Within DFT-HSE06, the In_Hf-v_O associate in m-HfO₂ (+2 charge state, spin-1/2, at the O site with 3 Hf neighbors at an average distance of 2.08 Å, near-C1 symmetry) is found to have a total spin population on the Hf atoms of -0.03 electrons, a total spin population on the In atoms of 0.00 electrons and a total spin population on the O atoms of 1.03 electrons.